Simulation summary

Q: What does CCSD(T) embedded in RPA+ give for F migration by the vacancy mechanism in ZrO2 (monoclinic, on O's site, paired with a vacancy of O, charge +3) (remark: The guest and the vacancy have formal charges of one sign, so they may repel, and be kept together only by the definition; this method missed its lab check)?
A: The E_mig (within the (1 0 0) plane) is 1.30 eV.

Q: What does HSE06 give for Cu diffusing interstitially in lanthanum aluminium oxide (rhombohedral, 2+ charge state, unpaired electrons: 1) (remark: this method missed its lab check)?
A: The E_mig for diffusion in three dimensions is 1.98 eV.